Within r2SCAN+rVV10, AlSi4C4N (space group Pmn21) is found to have a theoretical energy band gap of 1.71 eV.
Within Boltzmann equation in r2SCAN+U, ZnNiP2O7 (space group P2_1/c, no. 14) (remark: without scattering by spins) is found to have a κL,max/κL,min at 300 K from the r²SCAN+U phonon BTE of 1.56, a lattice thermal conductivity along the least conductive direction at 300 K (r2SCAN+U) of 2.90 W m⁻¹ K⁻¹ and an orientation-averaged phonon thermal conductivity at T = 300 K from r²SCAN+U Boltzmann transport calculations of 3.50 W m⁻¹ K⁻¹.
CsIrTaO6 (space group Imma, no. 74) was studied in DFT-r2SCAN, where its maximum local magnetic moment equals 1.01 μB, its Js equals 0.00 T and its energy advantage of parallel spin alignment over the best alternative arrangement equals -7 meV per magnetic atom.
Within DFT-r2SCAN, IrGaGe (space group C2/m, no. 12) is found to have a magnetic moment per atom of 0.00 μB per atom.
Mg3Zr9C2N10 (space group P-3m1, no. 164) was studied in DFT-PBEsol, where its bulk elastic modulus equals 240 GPa.
Within Boltzmann equation in PET-MAD, on a structure that the potential relaxed and DFT didn't, K2Sr6Cd7Ge39 (space group R3, no. 146) (temperature: 300) is found to have an average lattice thermal conductivity at 300 K from the Boltzmann transport equation with a machine-learned potential of 0.32 W m⁻¹ K⁻¹, a largest principal value of the lattice thermal conductivity tensor at 300 K (machine learning interatomic potential, phonon BTE) of 0.32 W m⁻¹ K⁻¹, a lowest directional lattice thermal conductivity at 300 K from the Boltzmann transport equation with a machine-learning interatomic potential of 0.32 W m⁻¹ K⁻¹, a highest-to-lowest directional ratio of lattice thermal conductivity κl at 300 K obtained by solving the BTE with a machine learning potential (MLP) of 1.00, an isotopically pure mean κL at 300 K (MLIP, BTE) of 0.32 W m⁻¹ K⁻¹ and a mean frequency-normalised phonon linewidth at 300 K from MLIP-based Boltzmann transport of 5.62 %.
MgAl2SiN4 (space group Pmn2_1, no. 31) was studied in DFT-r2SCAN, where its cell volume per atom equals 10.5 Å^3/atom.
MgZrSb (space group I4/mmm, no. 139) was studied in DFT-r2SCAN, where its magnetic moment per atom equals 0.00 μB per atom.